DFT results

Q: What does PBEsol on r2SCAN geometries give for an Sb atom occupying an Ni site in amorphous Zr$_{61}$Ni$_{39}$ (averaged over the different sites) (remark: the same calculation in r2SCAN missed its lab check; a learned potential made the glass; some hops differ from the host atom's; some hops end in hardly any well; only 2 sites gave a value; sites were chosen for an easy hop of the host's atom)?
A: The ΔQ relative to Ni self-diffusion (ΔE$_m$ − E$_b$, vacancy mechanism, E$_b$ > 0 for attraction) is -0.21 eV.